{"formula": "LiZr3", "sg": "Pmmn", "xc": "MS-PBEl", "DOS within ~0.2 eV of E_F [states/eV per atom]": 1.028}
{"formula": "Sr2BeSb2", "sg": "Cmc21", "xc": "revTPSS", "DOS within ~0.2 eV of E_F [states/eV per atom]": 0.093}
{"formula": "Mg2La2Cu2Si3Ge", "sg": "C2", "case": "on the lattice of Mg2La2Ag2Si3Ge", "xc": "hybrid DFT (HSE06)", "DOS within ~0.2 eV of E_F [states/eV per atom]": 0.358}
{"formula": "ZrRhPdAg", "sg": "Pmmm", "xc": "optPBE-vdW", "DOS within ~0.2 eV of E_F [states/eV per atom]": 0.230, "mean Fermi speed [10⁵ m/s]": 3.858}
{"formula": "Ga₂AlPSb₂", "sg": "P3m1", "case": "+2% (10-10) biaxial strain", "xc": "DFT-PBEsol", "DOS within ~0.2 eV of E_F [states/eV per atom]": 0.044, "energy difference ΔE with respect to the unstrained lattice [meV/atom]": 7.467, "direction-averaged in-plane stress σ_ip (positive for tension) [GPa]": 2.275}
{"formula": "Ca₂PtGaN", "sg": "P4/mmm", "xc": "HSE12+SOC", "DOS within ~0.2 eV of E_F [states/eV per atom]": 0.308}
{"formula": "HfZrS3Te", "sg": "Cm", "case": "-1.5% biaxial strain in the (100) plane", "xc": "vdW-DF-C09", "DOS within ~0.2 eV of E_F [states/eV per atom]": 0.133}
{"formula": "Al₂HfN₂", "sg": "R-3m", "case": "at the lattice parameters of Sc₂HfN₂", "xc": "rVV10", "DOS within ~0.2 eV of E_F [states/eV per atom]": 0.299}
{"formula": "Zn₅Ag", "sg": "P4/mmm", "xc": "r2SCAN+SOC", "DOS within ~0.2 eV of E_F [states/eV per atom]": 0.292}
{"formula": "TiIr₇", "sg": "Fm-3m", "case": "+1% (001) biaxial strain", "xc": "hybrid DFT (HSE06)", "DOS within ~0.2 eV of E_F [states/eV per atom]": 0.690, "energy difference ΔE with respect to the unstrained lattice [meV/atom]": 5.648, "direction-averaged in-plane stress σ_ip (positive for tension) [GPa]": 6.369}
{"formula": "Sc₂CH₂", "sg": "P-3m1", "case": "+1% (0001) biaxial strain", "xc": "rMS-RPBEl", "DOS within ~0.2 eV of E_F [states/eV per atom]": 0.121, "energy difference ΔE with respect to the unstrained lattice [meV/atom]": 1.654, "direction-averaged in-plane stress σ_ip (positive for tension) [GPa]": 2.643}
{"formula": "SnSi₄C", "sg": "Imm2", "case": "at 4 GPa", "xc": "DFT (LDA)", "DOS within ~0.2 eV of E_F [states/eV per atom]": 0.231}
{"formula": "Hf₃LiAl₂", "sg": "P4/mmm", "xc": "DFT (r2SCAN)", "DOS within ~0.2 eV of E_F [states/eV per atom]": 0.725}
{"formula": "CuTaN₂", "sg": "P4/mmm", "xc": "LDA (VWN)", "DOS within ~0.2 eV of E_F [states/eV per atom]": 0.403, "mean Fermi speed [10⁵ m/s]": 5.748}
{"formula": "V₂Ru", "sg": "P4/mmm", "xc": "GAM", "DOS within ~0.2 eV of E_F [states/eV per atom]": 0.940, "Hill shear modulus [GPa]": 110.0, "E_Hill [GPa]": 282.9, "elastic tensor component C11 [GPa]": 366.1, "elastic tensor component C12 [GPa]": 154.8, "elastic tensor component C13 [GPa]": 140.6}
{"formula": "Ru₂Al₃", "sg": "I4/mmm", "xc": "hybrid DFT (HSE06)", "DOS within ~0.2 eV of E_F [states/eV per atom]": 0.192}